DFT results

PBEsol gives silver bromide (space group F$\bar{4}$3m, #216) a bulk modulus B$_{0}$ of 37 GPa. When AgBr (phase not stated) is measured, the bulk modulus is 41.95 GPa (195 K).